Calculated properties

* ordered In0.625Al0.375Sb [Cm], neutral vacancy on the indium sublattice (site 1 of 5), 48-atom simulation cell: DFT-r2SCAN (remark: doubtful: the moment doesn't fit the electron count, so bands are partly filled on this k-mesh) net spin magnetisation per cell 1.128 Bohr magnetons, largest local spin magnetic moment μ_spin 0.311 Bohr magnetons
* YZr2Cu9 [R-3m], neutral vacancy on the copper sublattice (site 2 of 3), 36-atom simulation cell: DFT-HSE06 density of states within about 0.4 eV of the Fermi energy 0.553 states/eV per atom
* TaRh [P4/nmm]: DFT-PBEsol cell volume per atom 16 Å^3/atom
* Mn3Ni [P63/mmc], (0001) surface, 5.9 Å thin film: MEAM (force field) surface energy per unit area 1.4 J m⁻²
* InGa3B4As6Sb2 [P1]: DFT-r2SCAN Ga–neighbour distance averaged over the 4 closest atoms 2.482 Å
* CaMnC2O6 [R-3]: DFT-HSE06 theoretical widest band gap in the vicinity of the Fermi level 5.330 eV, theoretical highest occupied to lowest unoccupied eigenvalue gap 5.330 eV, largest local spin magnetic moment μ_spin 4.615 Bohr magnetons
* kesterite-type Cu2ZnSnSe4: DFT-HSE06 theoretical highest occupied to lowest unoccupied eigenvalue gap 0.845 eV
* Ba2NH [R3m], substitutional phosphorus on the nitrogen site, 1/7 substitution: DFT-PBEsol energy of substitution -0.2 eV